{"formula": "tetragonal beryllium mercury selenide BeHg4Se5", "sg": "I-4", "case": "+0.8% biaxial strain in the (100) plane", "xc": "PET-OMat-S (machine-learned potential)", "elastic strain energy [meV per atom]": 0.649, "mean in-plane stress σ_∥ (positive = tensile) [GPa]": 0.464}